At the B3LYP-D4/C-PCM with no outer waters level, the [VO(C2H3O2)(H2O)4]⁺ cation in water (distorted octahedral, doublet, ligand bound by 1 carboxyl O; ligand, in any protonation state: acetate) shows a V–O coordination distance for the bound carboxyl group of 1.963 Å, a vanadium–oxo bond distance of 1.582 Å, a d_min(V–OH2) of 2.028 Å and a V–H2O bond length (max) of 2.304 Å.